r2SCAN predicts that Na2PdO3 (C2/m) has a distance between the nearest palladium and oxygen atoms of 2.04 angstrom and a distance between the nearest sodium and oxygen atoms of 2.24 angstrom.